Calculated properties

Calculations on B on C's site next to vanadium (V, which isn't a vacancy) on Si's site in 4H-SiC (P63mc) (4H polytype, charge -1, spin 1/2, on the quasi-cubic site of C and the quasi-cubic site of Si, about Cs symmetry, nucleus: C with 3 Si at 1.85 to 1.86 Å and 1 V at 1.97 Å, 1.97 Å from the atom with the most spin, mean of 2 alike) with PBEsol on HSE06 geometries (remark: a mean over unlike nuclei or directions; sensitive to the k-mesh) yield a carbon-13 contact hyperfine coupling of -12.6 MHz, an anisotropic ¹³C HFC A_aniso (A∥ = A_iso + 2A_aniso) of 0.65 MHz and a spin density integrated over the atom's Voronoi cell of 0.005 electrons.

Calculations on a nearest-neighbor S_C–Mg_C pair in diamond (carbon) (charge -1, spin 1/2, about Cs symmetry, nucleus: C with 4 C at 1.47 to 1.57 Å, 2.89 Å from the atom with the most spin, mean of 2 alike) with DFT-HSE06 (remark: this charge is never the stable one; probably depends on the cell's size) yield a carbon-13 contact hyperfine coupling of 31.6 MHz, an anisotropic ¹³C HFC A_aniso (A∥ = A_iso + 2A_aniso) of 0.58 MHz, a spin density integrated over the atom's Voronoi cell of 0.007 electrons and a s-projected spin magnetization within the atom's PAW sphere of 0.004 electrons.